Calculated properties

Within HSE06 on r²SCAN geometries, an In atom (neighbours O at 2.08, 2.12, 2.15 and 2.16 Å; nearest metal Zn at 3.12 Å; 2.91 Å from the defect) with the most spin in its sphere at an O vacancy holding one H (charge 0; as H on metal; the missing O was bonded to 3 In; nearest metals In at 2.0 Å, In at 2.2 Å, In at 2.3 Å, Zn at 3.1 Å and In at 3.1 Å) in non-crystalline InGaZnO4 (remark: a learned potential made the glass; the structure isn't a minimum in HSE06; it may ionize in a larger cell; this form is never the stable one in HSE06) is found to have a net s spin on the atom (in its PAW sphere) of 0.090 electrons, a net p spin on the atom (in its PAW sphere) of 0.064 electrons and a net d spin on the atom (in its PAW sphere) of 0.009 electrons.